Calculated properties

| compound | system | method | remark | +2/+1 CTL referenced to the 4H-SiC VBM [eV] |
|---|---|---|---|---|
| Si occupying one C site near the interface between (112̄0)-oriented 4H-SiC and its SiO₂ overlayer | site coordinated to 4 Si in the 4H-SiC layer, at a distance of 6.8 Å from interface 1 | HISS | one site in one model; one charge is only metastable; the same calculation in HSE06 missed its lab check | -0.12 |